DFT results

Compound	Symmetry	Case	Method	Substitutional energy [eV]
HfTiGe$_4$	#12	titanium-site tantalum (Ta$_{\mathrm{Ti}}$), 1 in every 6 substituted	PET-OMAD-S (machine-learned potential)	0.37